crystal & system & functional & remark & ¹³⁹La Fermi contact hyperfine coupling [MHz] & anisotropic ¹³⁹La hyperfine coupling constant b (A∥ = a + 2b) [MHz] \\
\hline
A-lanthanum oxide & (N_O–Sr_La) defect complex, charge +3, spin 1/2, on the O site with 4 La at a mean 2.39 Å, about C1 symmetry, nucleus: La with 6 O at 2.34 to 2.64 Å and 1 N at 3.29 Å, 3.29 Å from the atom with the most spin & r²SCAN on HSE06 geometries & the isotropic part lacks core polarization & 8.75 & 1.99 \\